Calculated properties

Rb5ZnGeBr3 (No. 63) by r²SCAN => mass density 3.34 g/cm^3, formation energy with respect to competing phases 66 meV/atom, cohesive energy Ec 2.51 eV per atom
SrGa2GeSiO8 (No. 14) by r²SCAN => bulk modulus K 70 GPa
MgPdBi2 (No. 139) by r2SCAN+rVV10 => calculated electronic band gap 0.0 eV
Sc3O5 (No. 1) by r²SCAN => volume 12 Å³/atom
CoPd5Pb2Bi2Se4 (No. 5) by r²SCAN => mass density 9.36 g/cm^3, cohesive energy Ec 3.62 eV per atom, density of states at the Fermi energy 0.275 per eV per atom
(21-30)-oriented wurtzite BeSe surface by r²SCAN => surface energy γ 0.5 J m⁻²
CaNiSnN2 (R3m), no spin by r²SCAN => E_f -0.2 eV per atom
Nb2VMn6 (P1) by r²SCAN => volume 14 Å³/atom
(01-12)-oriented Sc4MnCo6Si surface (No. 164) by r2SCAN+rVV10 => surface energy γ 2.2 J m⁻²
CoAl2Ge (C2/m), no spin by r²SCAN => volume 14 Å³/atom
B1 MgSe by r²SCAN => modulus of rigidity (G) 47 GPa, Young's modulus of elasticity 113 GPa
ZrTi2Cu (No. 63) by r²SCAN => E_f 0.0 eV per atom